Calculated properties

With PBEsol, we obtain for CsLiSnBr₄Cl₂ (space group #5) a formation energy from the elements of -1.3 eV per atom. With HSE06, we obtain for ZrTaRu₂ (space group #225) a formation energy from the elements of -0.7 eV per atom. With HSE06, we obtain for Hg2Cd2Se3Te (space group Pm) a formation energy from the elements of -0.5 eV per atom. Calculations on MgTi₅ (space group #187) with HSE06 (remark: doubtful: it includes the strain energy of another functional's geometry) yield a formation energy from the elements of 0.1 eV per atom. Calculations on Ge₅Si₂C (space group #35) with optB88-vdW yield a formation energy from the elements of 0.3 eV per atom. Calculations on Cs₂NiBr₅ (space group #107) with HSE06 yield a formation energy from the elements of -1.3 eV per atom. With MACE-MPA-0 (machine-learned potential), we obtain for Ba2FeCd (space group R3m) a formation energy from the elements of 0.2 eV per atom. With RPA@r2SCAN, we obtain for YPdGe₂ (space group #166) a formation energy from the elements of -0.7 eV per atom. With SCAN+rVV10, we obtain for Sc₆Ga₂O (space group #225) a formation energy from the elements of -1.1 eV per atom. With optPBE-vdW, we obtain for Na₂CdZn₃AlGaTe₈ (space group #1) a formation energy from the elements of -0.5 eV per atom. Calculations on bismuth orthophosphate (space group #63) with HSE06 yield a formation energy from the elements of -2.0 eV per atom. In the lab, BiPO4 (monoclinic, P21/c) shows a formation enthalpy of -1173 kJ/mol, or -2.026 eV/atom. With optB88-vdW, we obtain for K₂InBiI₆ (space group #148) (remark: doubtful: it includes the strain energy of another functional's geometry) a formation energy from the elements of -1.2 eV per atom.